DFT results

Calculations on Co replacing Ir (Co<sub>Ir</sub>) (site 3 of 3) in Ir<sub>5</sub>Cr<sub>4</sub>V (P4/mmm, No. 123) (20% Co) with TASK yield a density of states within about 0.4 eV of the Fermi level of 0.965 states/eV per atom.

Calculations on C replacing N (C<sub>N</sub>) (6-fold site) in strontium mononitride (C2/m, No. 12) (1 in 16) with HSE06 yield a density of states within about 0.4 eV of the Fermi level of 0.420 states/eV per atom.